DFT results

According to r²SCAN's bands with HSE06's correction to the gap (without spin-orbit coupling), Lu2UO6 in P321 (temperature: 900, carriers: electrons, doping: 19) has a theoretical E_CBM − E_VBM of the bands used of 3.81 eV. At the r²SCAN's bands with HSE06's correction to the gap (without spin-orbit coupling) level, Li2Si2O5 in Ccc2 (temperature: 300, carriers: electrons, doping: 19) shows a theoretical E_CBM − E_VBM of the bands used of 7.12 eV.